When cubic In4AsP3 (space group Pm-3m) is calculated with r2SCAN+D4, the calculated energy gap is 0.00 eV.
We ran LDA on trigonal HfTaS3Se (space group P3m1) and found that its calculated energy gap is 0.00 eV.
We ran DD-RSH-CAM on tetragonal Tl2ZrBr5I (space group I4mm) and found that its calculated energy gap is 4.31 eV.
When trigonal Ba2SrAs2 (space group P-3m1) (+0.75% biaxial strain in the (0001) plane) is calculated with M06, the calculated energy gap is 1.57 eV.
When rhombohedral Se (space group R-3) (at 6 GPa) is calculated with GLLB-SC, the calculated energy gap is 1.65 eV. Experimentally, Se (rhombohedral (Se6 rings), R-3) at ambient pressure has a band gap of 1.9 eV.
When orthorhombic Cu2Si (space group Immm) is calculated with vdW-DF2 (remark: doubtful: it relaxed to a cell whose proportions differ from the given one's by over 8%), the calculated energy gap is 0.00 eV.
When tetragonal Au5Pt (space group P4/mmm) is calculated with HSE06, the calculated energy gap is 0.00 eV.
When rhombohedral Ca3SiO5 (-2.4% biaxial strain in the (10-10) plane) is calculated with HSE06, the calculated energy gap is 4.78 eV.